Within r2SCAN meta-GGA, a (100) film of La2IrGe (about 11 Å thick (on the ordered crystal's own axes), with Sc for the outermost La) is found to have an electronic density of states near the Fermi level (within about 0.2 eV) of 0.923 states/eV per atom. Zr3ZnN (Cmcm) was studied in HSE06 hybrid DFT, where its electronic density of states near the Fermi level (within about 0.4 eV) equals 0.506 states/eV per atom. Within HSE06 hybrid DFT, a (010) thin film of Au$_3$In$_5$Sn (approximately 14 Å thick, {110} in cubic notation, with antimony replacing the outermost indium) is found to have a calculated band gap E$_g$ of 0.00 eV. A Nb$_\text{Hf}$ center (site 2 of 4) in rhombohedral C$_3$Hf$_7$ (R-3m) (1/28 substitution) was studied in DFT (PBEsol), where its ΔE$_{sub}$ equals 0.33 eV. tetragonal In$_2$NbRh$_3$ (P4/mmm) was studied in HSE12s, where its calculated band gap E$_g$ equals 0.00 eV. Within DFT (PBEsol), tetragonal AuCl$_6$Cs$_2$Cu (I4/mmm) is found to have a conduction-band effective mass of 0.27 m_0. A Sc$_\text{Au}$ center in beta-AuTi$_3$ (1/8 substitution) was studied in N12, where its electronic density of states near the Fermi level (within about 0.4 eV) equals 1.286 states/eV per atom. Within r2SCAN+rVV10, a (001)-oriented tetragonal Ni$_4$Rh$_3$ surface (I4/mmm) (film thickness 12.2 Å) is found to have a net magnetization of 0.92 μB per atom.